Calculated properties

According to r2SCAN meta-GGA, H at an interstitial site (Hᵢ) in B₆Nb₂Ti in R-3m has a binding energy of an extra hydrogen atom to the host lattice of -2.23 eV, a relaxation volume of one H interstitial of 2.6 Å^3 and a ΔM_tot of the cell on adding one H atom of 0.00 μB.
According to r2SCAN meta-GGA, H at an interstitial site (Hᵢ) in Al₂N₄SnZn in I-4 (remark: may include the filling of a band) has a binding energy of an extra hydrogen atom to the host lattice of -1.93 eV.